Computed values

DFT-LDA predicts that a (110)-oriented surface of PbCO₂Cl (C2/m) (film thickness 4.1 Å) (remark: doubtful: it includes the strain energy of another functional's geometry) has a surface energy per unit area of 0.22 J m-2.

DFT-LDA predicts that neutral V_Si (site 6 of 8) in PbSi₂ (P3m1) (supercell of 36 atoms) has a DOS near EF (about ±0.4 eV) of 0.238 states/eV per atom.

r²SCAN predicts that neutral V_Te (site 3 of 6) in ordered Hg₀.₃₇₅Zn₀.₆₂₅Te (Cm) (supercell of 32 atoms) has a calculated largest energy gap near the Fermi level of 0.999 eV and a calculated E_gap (HOMO-LUMO) of 0.999 eV.

HSE12s predicts that a (001)-oriented surface of germanium ditelluride (C2/c) (film thickness 14.4 Å) (remark: doubtful: this k-mesh is coarse for a metal) has a CBM depth below vacuum of 4.80 eV.